| Crystal | System | Theory | Widest angle at niobium between Nb–Cl and Nb–F bonds [degrees] |
|---|---|---|---|
| gaseous NbFCl4 | name: tetrachlorofluoroniobium | ωB97X-D3(BJ) | 180 |